Computed values

PBEsol gives a dilute solid solution of nickel in W7Mo (Im-3m, no. 229) a heat of solution of Ni of 1.02 eV, a heat of solution of Ni at saturation of 1.21 eV and a change of volume by one atom of Ni of -3.8 Å³.

r2SCAN+rVV10 predicts that Sm2(CN2)3 (R-3c, no. 167) (remark: 4f levels left out) has a theoretical band gap of 4.16 eV.

the study of a defect (r2SCAN+rVV10, against HSE06's band edges) predicts that Pt at the Cu position in CuGaTeSe (I2_12_12_1, no. 24) has a defect's formation energy in mid-gap, under the growth that favours it of 1.98 eV.

HSEsol gives BaCuSe2 (P21/c) a theoretical least direct gap of 2.18 eV, a density of 6.12 g/cm³ and an energy above competing phases of 55 meV/atom.

HSE06 gives Mg2Ga2S5 (P-3m1, no. 164) a theoretical band gap of 2.37 eV.

r2SCAN+rVV10 predicts that the AgSn2Se3 (111) surface (C2/m, no. 12) has a work function of 4.72 eV.

RPA on RPBE's orbitals, for r2SCAN+rVV10's lowest face predicts that Ba2PtCu (Amm2) has a surface energy by the RPA of 0.36 J/m².

HSE06 predicts that SrMg2O3 (Immm, no. 71) has a volume of 12.2 Å³/atom.